First-principles data

At the vdW-DF-cx level, TiNiGe (space group Pnma) (remark: doubtful: it includes the strain energy of another functional's geometry) shows a heat of formation of -0.7 eV atom⁻¹.
According to vdW-DF-cx, InGaAl4N4P2 (space group Cm) (remark: doubtful: it includes the strain energy of another functional's geometry) has a heat of formation of -0.6 eV atom⁻¹.
According to rSCAN, Al3P2As (space group Imm2) (remark: doubtful: it includes the strain energy of another functional's geometry) has a heat of formation of -0.7 eV atom⁻¹.
According to DFT-r2SCAN, Mg3WP3 (space group Cmcm) has a heat of formation of -0.2 eV atom⁻¹.